Simulation summary

formula & space group & system & method & remark & result \\
\hline
adsorbed HF on tetragonal WSi2(112) (Si termination, 12.1 F/nm² preadsorbed) & - & 1.24 nm² cell & rev-vdW-DF2 & the surface itself rearranges; an adsorbed state may be short-lived; the layer has a lower arrangement that the search missed; the search may have missed a lower arrangement of the layer; may include a further rebuilding of the surface & net Bader charge on the adsorbate -0.01 e; work function change on adsorption -0.05 eV; highest harmonic wavenumber of the adsorbate 3688 cm-1 \\
transformation of surface-bound Hf(NH)I4 into surface-bound Hf(HI)NI3 on the hafnium/nitrogen-terminated (100) face of HfN & - & - & harmonic transition-state theory on RPBE//rev-vdW-DF2 & the path's real top is probably higher; only an estimate, as no saddle converged & log10 of the forward rate constant in s⁻¹ (200 °C) -7.1; log10 of the forward rate constant in s⁻¹ (300 °C) -3.5; log10 of the forward rate constant in s⁻¹ (400 °C) -0.9; log10 of the backward rate constant in s⁻¹ (300 °C) 12.6 \\
the reaction cyclo[CH(O)CHCH2CH2CHCH]* → cyclo[CH(O)CHCHCH2CHCH]* + H* on Ir(100) & - & - & RPBE//rev-vdW-DF2 & not checked against measurements & reaction energy (each species adsorbed separately) -0.41 eV \\
wurtzite gallium nitride & - & lithium atom occupying a gallium lattice site adjacent to a silicon atom occupying a gallium lattice site, charge +1, spin 1, about C1 symmetry, nucleus: Ga with 4 N at 1.93 to 1.95 Å, 1.95 Å from the atom with the most spin & PBEsol on HSE06 geometries & the isotropic part lacks core polarization & isotropic ⁶⁹Ga hyperfine coupling a -35.7 MHz; axial ⁶⁹Ga hyperfine coupling b (A∥ = a + 2b) -1.00 MHz \\
monoclinic hafnia & P2_1/c & tungsten atom occupying a hafnium lattice site adjacent to an oxygen-site vacancy, charge -1, spin 3/2, on the O site with 3 Hf at a mean 2.08 Å, about C1 symmetry, nucleus: W with 5 O at 2.02 to 2.68 Å, part of the defect and with the most spin & r2SCAN on HSE06 geometries & - & net spin on the atom (in its Voronoi cell) 2.104 electrons \\
Pd2Al3 & P-3m1 & free-standing 0.44 nm diameter [0001] nanowire, 5 atoms per repeat, as Al3Pd2, 300 K, current along the wire & PBEsol + non-self-consistent spin-orbit coupling on rescaled r2SCAN geometries & not checked against measurements; very sensitive to the Fermi level & ballistic conductance (Fermi level shifted by -0.2 eV) 1.73 G₀; ballistic conductance (Fermi level shifted by -0.1 eV) 1.06 G₀; ballistic conductance (Fermi level shifted by +0.1 eV) 1.90 G₀; ballistic conductance (Fermi level shifted by +0.2 eV) 1.85 G₀ \\
interstitial hydrogen in amorphous indium hafnium zinc oxide (In:Hf:Zn = 3:1:2) & - & charge +1, as a hydroxyl whose O is bonded to Zn at 2.08 Å, In at 2.11 Å, In at 2.15 Å, with the next O 2.13 Å from H & r²SCAN & a learned potential made the glass; this method's wavenumbers just missed their lab check & harmonic O-H stretch wavenumber 3670 cm-1; O-H bond length 0.969 Å; Bader charge of H 0.57 e \\
Ni grain boundary diffusion along the Σ9 (221)[1-10] symmetric tilt boundary in fcc Al & - & - & PBEsol & the same calculation in r2SCAN missed its lab check & segregation energy from its most stable site in bulk Al (negative if bound) -0.81 eV \\
a Ge dangling bond (backed by three Ge) near the interface of GeO2 on Ge(001) & - & 1.5 Å into the Ge from interface 2, total charge 0, reaction: Ge• + NH3 → Ge-NH2 + H & LC-ωPBE & one path at one site in one model; the bonds that change differ from those named; the released atom ends up bonded, not free; an end point may not be fully relaxed; may include a change elsewhere in the stack; not checked against measurements & forward barrier 0.94 eV; reverse barrier 1.52 eV; reaction energy (final less initial state) -0.58 eV \\
α-Al2O3(0001) bearing 15.3 bridging OH per nm² (hydroxylated) & - & reaction O-H* + ZrBr4 → O-ZrBr3* + HBr (first ligand exchange), 1.37 nm² cell & r2SCAN+rVV10 & - & zero-point correction to the adsorption energy before reaction 0.02 eV; zero-point correction to the reaction energy (from the separated reactants to the separated products) -0.15 eV \\
single layer of SnS-type SnSiSeTe with Si and Se in the upper sublayer and Sn and Te in the lower sublayer & - & in a form with no polar shift, on its own relaxed lattice & r²SCAN & not checked against measurements; the gap closes away from the polar form, so it's sensitive to the k-mesh & energy relative to the polar form 409.98 meV per 4-atom cell \\
SiH2Cl2 adsorbed on AlN(10-10), with one F on each top Al and one H on each top N & - & coverage 1.08 per nm², intact & r2SCAN+rVV10 & at best metastable, as a reacted form is lower in r2SCAN+rVV10 & net Bader charge on the adsorbate 0.04 e; vacuum level shift on adsorption -0.63 eV \\